When the reaction cyclo[C(CH(CH3)2)CHCHC(CH3)(O)CHCH]* → cymene* + O* on Ru(10-11) (cymene: p-cymene) is calculated with rev-vdW-DF2, the C-O distance in the transition state (breaking bond) is 2.00 Å, the magnitude of the transition state's imaginary frequency (rigid slab) is 308 cm-1, the net Bader charge on the adsorbate in the transition state is -1.03 e and the zero-point correction to the forward barrier is -0.06 eV.

We ran unimolecular rate theory on CCSD(T)//PBE0-D3(BJ) on gaseous Al(C2H5)2(MeCp) (10 Pa in 100 Pa of N2) (remark: the same calculation in ωB97M-V missed its lab check on main-group rates) and found that its log10 of the total one-step unimolecular decomposition rate in s⁻¹ (100 °C) is -10.2, its log10 of the total one-step unimolecular decomposition rate in s⁻¹ (200 °C) is -5.3, its log10 of the total one-step unimolecular decomposition rate in s⁻¹ (300 °C) is -2.1, its log10 of the total one-step unimolecular decomposition rate in s⁻¹ (400 °C) is 0.1 and its temperature at which the total one-step unimolecular decomposition rate reaches 0.01 s⁻¹ is 305 °C.

When gaseous GaBr3(NHMe2) (name: tribromo(dimethylamine)gallium) is calculated with ωB97X-D3(BJ), the Hirshfeld charge on the Ga atom is 0.34 e, the Hirshfeld charge on each Br atom is -0.22 e and the Hirshfeld charge on the dimethylamine ligand is 0.32 e.

We ran hybrid DFT (HSE06) on the As–Zn complex (As_Si–Zn_Si) in diamond cubic Si (charge 0, spin 1/2, about Cs symmetry, nucleus: Zn with 3 Si at 2.34 to 2.42 Å and 1 As at 2.45 Å, part of the defect, 2.41 Å from the atom with the most spin) (remark: the isotropic part lacks core polarization) and found that its principal ⁶⁷Zn hyperfine value (smallest in size) is 0.51 MHz, its principal ⁶⁷Zn hyperfine value (middle in size) is -30.2 MHz and its principal ⁶⁷Zn hyperfine value (largest in size) is -33.3 MHz.

When the reaction MoO2Br2* + Si* → MoO2Br* + SiBr* on Si-terminated tetragonal MoSi2(112) precovered with 12.1 O per nm² (A = 1.24 nm²) is calculated with RPBE//rev-vdW-DF2 (remark: the layer has a lower arrangement that the search missed; the barrier may be too high, as the path starts above the reactants' lowest state; the saddle has no imaginary mode on a rigid slab; the surface itself rearranges; the layer rearranges into a higher form than its reference, and a lower one may exist; may include a further rebuilding of the surface; the clean surface was searched harder than the layer; it binds differently on the clean surface), the energy of the transition state less that on the clean surface, both relative to the gas is 5.05 eV.

When the vacancy–H complex (V_Si–H_i) in sinoite (Si2N2O) (charge -3, atom: O with 1 H at 1.00 Å and 1 Si at 1.59 Å, 1.0 Å from the defect) is calculated with DFT (r2SCAN), the Bader charge of O (ground state) is -1.53 e and the change in the Bader charge of O (from the perfect crystal) is 0.11 e.

When Cu at the coincidence interface of Ru(0001) with β-Si3N4(0001) (one solute atom per 1.58 nm², matched at 25:3 surface cells, rotated by 30°, Si3N4 strained by 2.6% and 2.6%) is calculated with RPBE (remark: not checked against measurements; an idealized interface, with no sites tried inside the Si3N4), the segregation energy from a substitutional site in bulk Ru (negative if bound) (most stable site) is -0.94 eV.

We ran r2SCAN + Kubo-Greenwood on PBEsol geometries on AuAl in the amorphous state (melt-quench model, fixed atomic positions) (remark: this method missed its lab check on glasses; a learned potential made the glass) and found that its residual resistivity is 93.0 μΩ cm.

When Cu on In's site in bixbyite In2O3 in Ia-3 (charge 0, spin 1, on the In site with 6 O at a mean 2.18 Å, about S6 symmetry, nucleus: In with 6 O at 2.14 to 2.23 Å, 6.36 Å from the atom with the most spin, mean of 6 alike) is calculated with PBEsol on HSE06 geometries (remark: the sign means little, as η is near 1), the quadrupole coupling eQVzz/h of ¹¹⁵In is 99.9 MHz.

When tricarbonyl(trimethylenemethane)ruthenium adsorbed on a full inhibitor layer of 2,2,6,6-tetramethyl-3,5-heptanedione (enol) (bound by Hthd → C11H19O2* + ½ H2; 1.3 per nm²) on clean Cu(111) (lateral cell area 1.48 nm², under 10 Pa of gas) is calculated with transition-state theory on rev-vdW-DF2//r2SCAN+rVV10 (remark: not checked against measurements; the inhibitors move aside, over an unknown barrier; with estimated vibrations), the log10 of the equilibrium fractional coverage by the intact molecule, ignoring reactions (250 °C) is -12.4.

When B on C's site next to P on Si's site in 4H-SiC in P63mc (4H polytype, charge 0, on the C site with 4 Si at 1.89 Å and the Si site with 4 C at 1.88 to 1.89 Å, atom: B with 1 P at 1.85 Å and 3 Si at 1.94 Å, part of the defect) is calculated with PBEsol ΔSCF on r2SCAN geometries (remark: such values missed their lab check, which had only other elements), the core-level B 1s binding-energy shift (relative to B on Si's site at charge -1) is -2.55 eV.

We ran rev-vdW-DF2 on CH3CH2CH2 on Ni/Si-terminated NiSi(111) and found that its shortest bond from adsorbate C to surface Si is 1.91 Å and its C-C bond length within the adsorbate is 1.53 Å.

When an In atom (with a share of the trapped electrons; neighbours O at 2.10, 2.18, 2.23 and 2.26 Å; nearest metal In at 2.79 Å; 2.48 Å from the defect) at interstitial H (charge -1; as a hydroxyl; nearest metals In at 2.5 Å, Zn at 2.7 Å, Zn at 2.7 Å, Zn at 2.7 Å and Zn at 2.7 Å) in amorphous multicomponent oxide with In, Ga and Zn cations in a mole ratio of 1:1:4 is calculated with HSE06 ΔSCF on r2SCAN geometries (remark: not checked against measurements; a learned potential made the glass; metals trap two of the electrons, and in HSE06 such forms are almost never as stable as charge +1; includes a lasting rearrangement of the glass; without the cell's charged background, about 0.2 eV higher per unit of positive charge), the core-level In 3d binding-energy shift (relative to its element's mean in the defect-free film) is -0.35 eV.

We ran a collision-limit estimate on ωB97M-V//PBE0-D3(BJ) on the gas-phase reaction BHCl2 → BHCl + Cl (remark: not checked against measurements) and found that its log10 of an upper bound on the high-pressure rate constant in s⁻¹ (200 °C) is -40.0, its log10 of an upper bound on the high-pressure rate constant in s⁻¹ (300 °C) is -30.0 and its log10 of an upper bound on the high-pressure rate constant in s⁻¹ (400 °C) is -23.0.

We ran rev-vdW-DF2 on the transfer of the cyclo[CCHCHCHCH] ligand from adsorbed Rh(cyclo[CCHCHCHCH])(C2H4)2 to the Al/Rh-terminated RhAl(110) surface to leave adsorbed Rh(C2H4)2 and found that its Rh-C distance in the transition state (breaking bond) is 2.33 Å, its magnitude of the transition state's imaginary frequency (rigid slab) is 86 cm-1, its net Bader charge on the adsorbate in the transition state is -1.19 e and its zero-point correction to the forward barrier is 0.01 eV.

We ran r2SCAN + Landauer transport on the bcc Mo(110) / D513 Cu2Al3(11-20) junction (listed from the bottom up, matched at 11:2 surface cells, strained by up to 2.3%, each crystal's close-packed rows turned from the last one's by 9°) (remark: this method missed its lab check on sharp joins of pure metals; an idealized interface; a lower structure may exist) and found that its specific resistance is 2.24 fΩ m², its mean electron reflection probability (incident from the lower Mo) is 76.5 %, its mean electron reflection probability (incident from the upper Cu2Al3) is 50.7 % and its Landauer conductance per area is 0.2843 ×10¹⁵ S/m².